Calculated properties

Task: estimate the one-shot HSE06 on r2SCAN+rVV10 orbitals and geometries result for a freestanding (010)-oriented Hf0.5Zr0.5O2 thin film 6 cation layers thick, cut from the ferroelectric orthorhombic Pca2_1 phase (polar axis c, Hf and Zr in alternate planes, 2×1 cell, bare, doped with 2 Gd for Hf and 1 O vacancy per 53 Å² cell, dopants in the second cation layer) (remark: the same calculation in r2SCAN+rVV10 missed its lab check; includes a move of the O vacancy to the surface; the doped film is only metastable with the dopants in the middle; includes a rearrangement of a face with the dopants in the middle).
Answer: segregation energy from the film's middle (negative if favorable) 0.039 eV per Gd